Computed values

HSE06@PBE predicts that a (112̄0) slab of CdZnS₂ (P3m1, #156) (8.0 Å film) has a calculated band gap E_g of 3.1 eV. WC predicts that a (001) slab of FePtSi₂ (P2₁, #4) (14.1 Å film) (remark: doubtful) has a calculated band gap E_g of 0.0 eV.